Task: estimate the PBEsol result for the (001) surface of RuCoAl in Cmcm (6.4 Å film).
Answer: surface energy per unit area 2.08 J m-2